First-principles data

Crystal  System  Method  Remark  Dissociation energy at 0 K [eV]
gas-phase dissociation RuCp(allyl)⁻ → Ru(allyl)⁻ + Cp  -  ωB97M-V//ωB97X-D3(BJ)  not checked against measurements; a ground state's spin is unsure; spin-contaminated; lacks the spin-orbit correction  4.70
the gas-phase dissociation HfCl3(OCH2CF3)⁻ → HfCl2(OCH2CF3)⁻ + Cl  -  ωB97M-V//ωB97X-D3(BJ)  not checked against measurements  5.02
breakup of the free negative ion IrCl3Br⁻ into IrCl3⁻ and Br fragments  -  ωB97M-V//ωB97X-D3(BJ)  not checked against measurements; includes a large, rough spin-orbit shift; a ground state's spin is unsure  2.76
gas-phase dissociation Mo(PhEt)⁻ → Mo⁻ + PhEt  PhEt: ethylbenzene  ωB97M-V//ωB97X-D3(BJ)  not checked against measurements  0.99